With PBE+D3(BJ), we obtain for 1T-TaS2 in P-3m1 (at 8 GPa) a resistivity times mean free path, ρλ (in the basal plane) of 9.505 10⁻¹⁶ Ω m² and a resistivity times mean free path, ρλ (along c) of 21.89 10⁻¹⁶ Ω m².